formula & symmetry & theory & remark & formation energy [eV per atom] \\
\hline
Na$_2$GeO$_2$ & P2$_1$2$_1$2$_1$, #19 & SevenNet-l3i5+D3(BJ) (machine-learned potential) & - & -1.57 \\
RuIr3Ni2Si3 & P3m1 & DFT (PBEsol) & - & -0.20 \\
VZr$_2$CN$_2$ & P$\bar{3}$m1, #164 & revTPSS & doubtful & -1.25 \\
Rb2PtI6 & Fm-3m & DFT (PBE) & - & -0.92 \\
VHgNaO$_4$ & Cmcm, #63 & PBE+U & - & -1.85 \\
PtPdGe$_2$ & Pmc2$_1$, #26 & MACE-MPA-0 (machine-learned potential) & - & -0.48 \\
V3Co2NiSi3 & P3m1 & DFT-LDA & - & -0.37 \\
calcium magnesium oxide & Imma, #74 & SevenNet-0 (machine-learned potential) & - & -2.74 \\
Al$_2$In$_4$P$_3$Sb$_3$ & P3m1, #156 & r²SCAN+rVV10 & doubtful: it includes the strain energy of another functional's geometry & -0.26 \\
YLuSi$_2$O$_7$ & C2/c, #15 & DFT (PBEsol) & - & -3.32 \\
Cl4 F2 Na3 Sc1 & I4/mmm, tetragonal & r2SCAN meta-GGA & - & -2.53 \\
AlScLa$_2$O$_6$ & I4/m, #87 & DFT (PBEsol) & - & -3.52 \\